DFT results

Sc3PtAl3Si2 (P-62m) was studied in Eliashberg theory (on r²SCAN's linear response, with PBEsol's spin-orbit correction), where its product of λ and the phonons' mean square energy equals 336 meV² and its logarithmic mean energy of the phonons that couple in r2SCAN, with any correction for spin-orbit coupling equals 21.9 meV.

Within r2SCAN, CuPd5Ba12 (#12) is found to have a product of λ and the phonons' mean square energy of 10.3 meV² and a logarithmic mean energy of the phonons that couple in r2SCAN of 5.6 meV.

Within Eliashberg theory (on r²SCAN's linear response, with PBEsol's spin-orbit correction), Co4TaYB4 (#123) is found to have a product of λ and the phonons' mean square energy of 452 meV² and a logarithmic mean energy of the phonons that couple in r2SCAN, with any correction for spin-orbit coupling of 23.2 meV.

Within r2SCAN, PbZr2Tm (#63) is found to have a product of λ and the phonons' mean square energy of 56.5 meV² and a logarithmic mean energy of the phonons that couple in r2SCAN of 14.9 meV.

Within Eliashberg theory (on r²SCAN's linear response, with PBEsol's spin-orbit correction), Sn3AgCs (#107) is found to have a product of λ and the phonons' mean square energy of 64.3 meV² and a logarithmic mean energy of the phonons that couple in r2SCAN, with any correction for spin-orbit coupling of 8.0 meV.

Within r2SCAN, GaZn3Sc4 (#166) is found to have a product of λ and the phonons' mean square energy of 114.6 meV² and a logarithmic mean energy of the phonons that couple in r2SCAN of 17.8 meV.

AuCu3-type Pd3La was studied in r2SCAN, where its product of λ and the phonons' mean square energy equals 21.5 meV² and its logarithmic mean energy of the phonons that couple in r2SCAN, with any correction for spin-orbit coupling equals 11.6 meV.

Within r2SCAN, Lu3Pd4 (R-3) is found to have a product of λ and the phonons' mean square energy of 23.4 meV² and a logarithmic mean energy of the phonons that couple in r2SCAN of 7.4 meV.

CoNi2Sn4 (C2/m) was studied in Eliashberg theory (on r²SCAN's linear response, with PBEsol's spin-orbit correction), where its product of λ and the phonons' mean square energy equals 93.4 meV² and its logarithmic mean energy of the phonons that couple in r2SCAN, with any correction for spin-orbit coupling equals 13.8 meV.

Within r2SCAN, Cd4ErSr (#191) is found to have a product of λ and the phonons' mean square energy of 31.9 meV² and a logarithmic mean energy of the phonons that couple in r2SCAN of 8.5 meV.

Within Eliashberg theory (on r²SCAN's linear response, with PBEsol's spin-orbit correction), Sn2CuBa (#63) is found to have a product of λ and the phonons' mean square energy of 51.4 meV² and a logarithmic mean energy of the phonons that couple in r2SCAN, with any correction for spin-orbit coupling of 9.1 meV.

In2Y5O2 (#74) was studied in r2SCAN, where its product of λ and the phonons' mean square energy equals 131 meV² and its logarithmic mean energy of the phonons that couple in r2SCAN, with any correction for spin-orbit coupling equals 12.2 meV.

zirconium monogermanide (#62) was studied in r2SCAN, where its product of λ and the phonons' mean square energy equals 60.1 meV² and its logarithmic mean energy of the phonons that couple in r2SCAN, with any correction for spin-orbit coupling equals 18.8 meV.